luzonite-type In3GaAs4 (P-43m) by r2SCAN+rVV10 -> In 5s orbital occupancy per atom 1.0, indium 5s band centre (filled states only, valence band top at zero) -5.88 eV, In 5p orbital occupancy per atom 1.7, Ga 4s orbital occupancy per atom 1.1, gallium 4s band centre (filled states only, valence band top at zero) -6.95 eV, Ga 4p orbital occupancy per atom 1.8
Mg5Pd4In (P4/mmm) by r2SCAN -> bare Drude plasma energy 6.40 eV, lowest plasmon excitation energy 7.85 eV, localised surface plasmon Q factor (−ε1/ε2) for 633 nm light 1.1, fraction of incident sunlight absorbed by an opaque specimen 23 %, visible light transmittance of a 10 nm film 31 %, energy width ΔE of the hyperbolic window 0.00 eV